Calculated properties

wurtzite ZnO (P63mc), Cu_{Zn}-S_{O} complex, charge +1, spin 1, about Cs symmetry, nucleus: Zn with 4 O at 1.94 to 2.03 Å, 3.03 Å from the atom with the most spin by HSE (remark: the isotropic part lacks core polarization) => a_iso(⁶⁷Zn) -3.45 MHz, ⁶⁷Zn anisotropic hyperfine constant b (A∥ = a + 2b) 0.42 MHz